{"compound": "thermal ALD of CoSi2 on Si-terminated CoSi2(111) using CoH(PF3)4, Si2Cl6 and H2 in sequence", "system": "doses: 10 Pa for 2 s then 100 Pa for 10 s then 100 Pa for 10 s, with 5 s purges", "method": "a mean-field microkinetic model on RPBE//rev-vdW-DF2 (worse than guessing on published processes)", "remark": "this model missed its lab check; growth from the precursor alone may be false; no growth of CoSi2; that may be false, as this functional puts deposition too far uphill", "net growth per cycle (GPC) of Co at 400 °C [atoms/nm²]": 0.00, "net growth per cycle (GPC) of Si at 400 °C [atoms/nm²]": 0.00}
{"compound": "thermal atomic layer deposition of Co on Co(0001) using CoH(PF3)4, O2 and CH3OH, pulsed in that order", "system": "doses: 10 Pa for 2 s then 100 Pa for 10 s then 100 Pa for 10 s, with 5 s purges", "method": "a mean-field microkinetic model on rev-vdW-DF2 (worse than guessing on published processes)", "remark": "this model missed its lab check; may miss an oxide, with no Hubbard U; unlimited, CVD-like growth from an endless supply of gas, with solid Co2P favoured; the precursor alone deposits more if its residues can form a compound; not yet steady", "net growth per cycle (GPC) of Co at 300 °C [atoms/nm²]": 0.40}